bare Mo(110), reaction MoO2Cl2 → MoO2Cl* + Cl* at a full inhibitor layer of HCOOH (bound by HCOOH → CHO2* + ½ H2; 7.2 per nm²), less one molecule per cell,, 1.54 nm² cell by r²SCAN+rVV10 (remark: not checked against measurements) → transition-state energy referenced to the reactants at infinite separation -1.38 eV, ETS − EIS, with the adsorbed state as initial state (IS) 0.86 eV, adsorbed-product state energy with respect to the isolated reactants -1.40 eV
reaction cyclo[C(CH2CH3)CH2CH2CHCH]* → EtCpH* + H* on Ir(111), EtCpH: 1-ethylcyclopentadiene by harmonic transition-state theory on rev-vdW-DF2 (remark: this method missed its lab check on barriers) → log10 of the rate constant of the forward reaction in s⁻¹ at 200 °C 10.1, log10 of the rate constant of the forward reaction in s⁻¹ at 300 °C 10.6, log10 of the rate constant of the forward reaction in s⁻¹ at 400 °C 10.9, log10 of the reverse rate coefficient in s⁻¹ per surface site at 300 °C, for unit coverages of the reacting species 5.8
a-Al2O3 with an OH site density of 7.2 sites/nm², reaction Ru(chd)(CO)3 → Ru(chd)(CO)2* + CO (Ru(chd)(CO)3 = tricarbonyl(1,3-cyclohexadiene)ruthenium), at a gas pressure of 10 Pa, in a 1.11 nm² simulation cell by transition-state theory on ωB97M-V//r²SCAN+rVV10 (remark: r2SCAN+rVV10 missed its lab check on sticking probabilities; one patch of a glass that a learned potential made; other bonds change too; the slab has a lower form) → log10(net TOF / s⁻¹) at 150 °C, without competing reactions -9.0, log10(net TOF / s⁻¹) at 250 °C, without competing reactions -7.5, log10(net TOF / s⁻¹) at 350 °C, without competing reactions -6.4, log10(net TOF / s⁻¹) at 450 °C, without competing reactions -5.6
one adsorbed hafnium atom on the (0001) surface of Hf by r²SCAN+rVV10 (remark: this method missed its lab check on barriers; the slab's magnetism may be an artefact) → ΔE_hop, easy direction 0.082 eV
a-SiO2-coated a-InGaZnO4 (model structure 2), In atom (bonded to 5 O at 2.12 to 2.19 Å and 1 F at 2.36 Å; bonded to the added F; 1.8 Å into the amorphous InGaZnO4 from the interface) at an O vacancy with added 2 F (charge 0; 1.5 Å into the amorphous InGaZnO4 from the interface) in a stack by HSE06 ΔSCF (remark: atoms' shifts narrowly missed their lab check; one small model of the interface; includes a wider rearrangement of the stack) → In 3d core-level shift (CLS) referenced to the same atom in the defect-free cell 0.68 eV
Si-I, substitutional Sn complexed with substitutional N (SnSi–NSi), charge 0, spin 1/2, about C3v symmetry, nucleus: Si with 4 Si at 2.35 to 2.36 Å, 6.0 Å from the atom with the most spin, mean of 3 alike by DD-PBE0 on HSE06 geometries (remark: the isotropic part lacks core polarization) → isotropic hyperfine interaction with the ²⁹Si nucleus -19.2 MHz, anisotropic part b of the silicon-29 hyperfine interaction (where A∥ = a + 2b) -1.50 MHz
one C atom filling a single Ni vacancy 0.3 Å beneath the Ni/Si-terminated (111) facet of NiSi, unit cell with b < a < c, C leaves the site during geometry optimization by RPBE on rescaled rev-vdW-DF2 geometries (remark: the same calculation in rev-vdW-DF2 missed its lab check on pure metals) → substitutional formation energy (C from CH4(g) − 2 H2(g), Ni to ferromagnetic solid Ni) 3.54 eV, segregation energy ΔE_seg referenced to a like site 4.0 Å beneath the surface (negative values favour this site) -0.83 eV
gas-phase electron-impact dissociative ionization e + CHCl2Br → CHClBr⁺ + Cl + 2e by CCSD(T)//ωB97X-D3(BJ) → minimum energy thermochemically required for the reaction at 0 K 11.31 eV
MoO2Cl2 adsorbed on the clean m-WO3(001) surface, not dissociated, surface concentration 0.92E14 cm-2 by rev-vdW-DF2//r²SCAN+rVV10 (remark: not checked against measurements) → adsorption energy E_ads (negative = exothermic) -0.96 eV
thermal ALD of Ni2Si on Ni-terminated δ-Ni2Si(100) (axes b < a < c) from Ni(Me-amd)2, then SiH4, doses: 10 Pa for 2 s then 100 Pa for 10 s, with 5 s purges, Me-amd: N,N'-dimethylacetamidinate by a mean-field microkinetic model on optB88-vdW//rev-vdW-DF2 (worse than guessing on published processes) (remark: this model missed its lab check; growth from the precursor alone may be false; the precursor already loosens a ligand as it lands; the model has no sink for the precursor's carbon, so any that stays limits growth; saturation is unsure, as dense layers rebuild the surface; unlimited, CVD-like growth from an endless supply of gas, off the film's composition, with solid C favoured) → net Ni growth per cycle at 400 °C 130000 atoms/nm², net Si growth per cycle at 400 °C 270000 atoms/nm²
the aqueous cleavage of the Si-O bond of SiF3-OSiH3 (a cluster model of SiO2) by water (helped by NH4⁺), 3 further explicit waters, etchant at 1 mol/L, associative path by LC-ωPBE-D3(BJ)/SMD//B3LYP-D4 (remark: this method missed its lab check) → activation free energy at 25 °C (largest rise from the reactants or any earlier minimum) 46.8 kJ mol⁻¹, lg(k/s⁻¹) per bond from Eyring theory at 25 °C and c(etchant) = 1 mol/L 4.6
Cu–Sr pair (neutral atoms, isolated), spin treatment: unrestricted, state: lowest found by scalar-relativistic r²SCAN → excess of α over β electrons at an interatomic distance of 2 Å 1, excess of α over β electrons at an interatomic distance of 2.2 Å 1, excess of α over β electrons at an interatomic distance of 2.4 Å 1
ligand substitution [Al(H3SiO4)(H2O)5]²⁺ + H3SiO4⁻ ⇄ [Al(H3SiO4)2(H2O)4]⁺ + H2O in aqueous medium, ligand, in any protonation state: silicate by ωB97M-V/SMD//B3LYP-D4 with 12 explicit outer waters (remark: this method missed its lab check; the method's mean absolute error on like measurements is 1.8 log units) → log K for binding at 25 °C 4.5, ΔrG° at 25 °C -25.7 kJ mol⁻¹
C sitting interstitially at the (131) twin boundary in TiSi2 (C54 structure), 1 solute atom per 0.73 nm², axes chosen with a < b < c by r²SCAN (remark: not checked against measurements) → Rice-Wang change in work of separation per solute atom, solute left in its as-cleaved position (negative if embrittling) 0.06 eV, work of separation with solute minus that without, per area (solute not moved to another surface site after cleavage) 0.01 J/m², E_seg^FS of an interstitial solute from bulk TiSi2, solute kept at its as-cleaved position (negative = bound) -1.23 eV
O_i defect in amorphous Ga-Zn oxide, cation ratio Ga:Zn = 5:1, charge -2, as an oxide ion, with O bonded to Ga at 1.83 Å, Ga at 1.88 Å, Zn at 1.93 Å by r²SCAN (remark: a learned potential made the glass) → highest harmonic vibrational frequency of the defect atoms (host fixed) 697 cm⁻¹, Bader partial charge on that oxygen -1.31 e
B–Ge pair (neutral atoms, isolated), lowest-energy electronic solution found, vs. two non-interacting atoms by scalar-relativistic LDA (remark: not checked against measurements) → E_int at R = 0.35 Å 922.4 eV, E_int at R = 0.4 Å 666.8 eV, E_int at R = 0.45 Å 483.0 eV, E_int at R = 0.5 Å 351.1 eV, E_int at R = 0.6 Å 192.3 eV, E_int at R = 0.7 Å 111.8 eV
aluminum-doped Hf0.5Zr0.5O2 in the polar Pca2_1 phase, Al on 6.25% of cation sites with compensating V_O on 1.56% of O sites, ε = -3% (biaxial), (001) film, Hf15Zr15Al2O63 SQS supercell, uniform P reversal along the tetragonal-mediated path by r²SCAN+rVV10 (remark: this method missed its lab check; real films switch at far lower fields) → intrinsic switching field from the maximum slope of the energy path, forward 11.7 MV/cm, Ec,int from the path's maximum slope, backward direction 10.7 MV/cm
LaBi (Fm-3m), relaxed using the r2SCAN functional by GGA-PBEsol (remark: without dispersion, so weakly bound layers or chains may lie too far apart) → average carrier speed at the Fermi level 4.93 ×10⁵ m/s
Ta in place of one Si atom in the top plane of the Co/Si-terminated CoSi(100) surface by RPBE on rescaled rev-vdW-DF2 geometries (remark: the same calculation in rev-vdW-DF2 missed its lab check on pure metals; the clean slab may be magnetic) → reaction energy ΔE for host + Ta(s) → Ta-substituted host + Si(s) 1.13 eV
gaseous Ru(C7H4BrO2)(acac)2 (C7H4BrO2 has SMILES O=c1ccc(Br)ccc1[O-]), from the crystal with space group P21, 2 formula units per primitive cell by r²SCAN on an unrelaxed geometry taken from a crystal → energy of the S = 3/2 state relative to the S = 1/2 state 164 kJ/mol
the product complex of the gas-phase silylation Cu(iPr-amd) + Si2H6 → Cu(SiH3) + SiH3N(C(CH3)(NCH(CH3)2))(CH(CH3)2), singlet; iPr-amd: N,N'-diisopropylacetamidinate by ωB97X-D3(BJ) → entropy difference ΔS vs. free reactants (298 K, 1 bar) -170.0 J/(mol K), net charge of the first reactant fragment from Hirshfeld population analysis 0.29 e
fluorosilicate glass (SiOF) with 7% F (modelled as Si36F8O68), reaction Si-O + NH3 → Si-NH2 + H-O of one molecule with one Si-O bond, at one 1.62 Å bond picked as typical, with the attacked Si bonded to 4 O, and the leaving O to 2 Si at an angle of 141° to the bond, with the molecule beside it, before it reacts by r²SCAN+rVV10 (remark: the glass is a bond-switching model) → d(Si–O) between the attacked and leaving atoms 1.62 angstrom, distance between the attacked Si and the N of the molecule 3.18 angstrom, distance between the N of the molecule and the transferred H 1.02 angstrom, distance between the leaving-group oxygen and the transferring hydrogen 3.02 angstrom
amorphous SiO2 with 4.1 × 10¹⁴ F atoms/cm², etch step (*O)2SiF2 + CHF3(g) → (*O)SiF3 + *OCHF2 (CHF3 breaking the Si-O back bond), Si site with initial bond lengths Si-F 1.56, 1.58 Å and Si-O 1.60, 1.61 Å, breaking the 1.61 Å bond, 1.45 nm² cell by HSE06-D3(BJ)//r²SCAN+rVV10 (remark: not checked against measurements; one patch of a glass that a learned potential made; one site of one small amorphous model; the surface is metastable, as it has a lower form) → E_ads = E(surface + reactant) − E(surface) − E(reactant) -0.28 eV, energy of reaction (infinitely separated reactants to product) -0.06 eV
bare W(110), reaction HfCp(NMe2)3 → Hf(C5H5)(NMe2)2* + NMe2* (HfCp(NMe2)3 = (cyclopentadienyl)tris(dimethylamido)hafnium) at a full inhibitor layer of butylamine (bound by BuNH2 → C4H10N* + ½ H2; 6.1 per nm²), less one molecule per cell,, 1.48 nm² cell, gas at 10 Pa by transition-state theory on r²SCAN+rVV10 (remark: not checked against measurements; from a constrained structure, not a true saddle; the final products' energy is unknown; with estimated vibrations) → log10(net TOF / s⁻¹) at 150 °C, without competing reactions -88.7, log10(net TOF / s⁻¹) at 250 °C, without competing reactions -73.1, log10(net TOF / s⁻¹) at 350 °C, without competing reactions -62.5
wurtzite GaN (P63mc), P on N's site next to interstitial F, charge 0, spin 1/2, about Cs symmetry, nucleus: P with 1 F at 2.07 Å and 4 Ga at 2.25 to 2.35 Å, part of the defect and with the most spin by r²SCAN on HSE06 geometries (remark: this charge is never the stable one; the isotropic part lacks core polarization) → isotropic hfcc a(³¹P) 254 MHz, ³¹P anisotropic hyperfine coupling constant b (A∥ = a + 2b) 160 MHz
monoclinic Ga2O3, missing Ga atom (VGa), Ga sublattice position coordinated by 4 O atoms, mean separation 1.84 Å, total spin magnetization 1 μB (charge state -2), 0 μB (charge state -3), metastable state of the -2 defect by DD-r²SCAN (remark: one charge is never the lowest (negative U); the host also self-traps holes; such values missed their lab check) → vertical luminescence energy for valence-band hole capture, initial defect charge -3 1.37 eV, vertical optical transition energy for hole ionization at q = -2 4.13 eV
TiAlN2 (I4_1/amd), F bound to the N vacancy, F next to 3 Al and 3 Ti, including the vacancy's formation, F taken from HF with release of H2, removed N referred to the pure element by PBEsol on rescaled r²SCAN geometries (remark: not checked against measurements) → energy of solution ΔE_sol (ZPE not included) 2.99 eV, solution energy with zero-point vibrational energy (ZPVE) evaluated at the r2SCAN level 2.93 eV
the reaction NH3* + F* → NH2* + HF* on Al-terminated RuAl(100) by optB88-vdW//rev-vdW-DF2 (remark: not checked against measurements) → reaction energy for separately adsorbed reactants and products 1.59 eV
Hf5CuPb3 (P6_3/mcm) by r²SCAN → lattice parameter a 8.663 angstrom, lattice constant c 5.853 angstrom
AlBrCl2(ads) → AlCl2(ads) + Br(ads) on Al-terminated Al3Ti(110) by harmonic transition-state theory on rev-vdW-DF2 (remark: this method missed its lab check on barriers) → log10 of the rate constant of the forward reaction in s⁻¹ at 200 °C 11.0, log10 of the rate constant of the forward reaction in s⁻¹ at 300 °C 11.3, log10 of the rate constant of the forward reaction in s⁻¹ at 400 °C 11.5, log10 of the reverse rate coefficient in s⁻¹ per surface site at 300 °C, for unit coverages of the reacting species 11.8, log10 of the reactive sticking coefficient at 300 °C 0.0
Ge-I, substitutional N (NGe), lowest-energy configuration for each charge state by HSE → ΔEf (q = 0) at a hydrostatic volume change ΔV/V0 = -1.5% -163 meV, ΔEf (q = 0) at a hydrostatic volume change ΔV/V0 = +1.5% 153 meV, ΔEf at -2% biaxial strain in the (001) plane, lowest-energy defect orientation, q = 0 -313 meV, ΔEf at +2% biaxial strain in the (001) plane, lowest-energy defect orientation, q = 0 241 meV, ΔE_form (-1% strain, uniaxial stress ∥ [110], q = 0, most stable orientation) -74 meV, ΔE_form (+1% strain, uniaxial stress ∥ [110], q = 0, most stable orientation) 60 meV
a-Al2O3-coated a-InGaZn4O7, Zn atom (bonded to 3 O at 1.95 to 2.07 Å; 2.0 Å from the defect's centre; 1.1 Å into the amorphous InGaZn4O7 from the interface) at N on O's site with added H (charge 0; 1.7 Å into the amorphous InGaZn4O7 from the interface) in a stack by r²SCAN ΔSCF on HSE06 geometries (remark: atoms' shifts narrowly missed their lab check; one small model of the interface; a lower structure may be missing) → Zn 2p core-level shift (CLS) referenced to the same atom in the defect-free cell 0.26 eV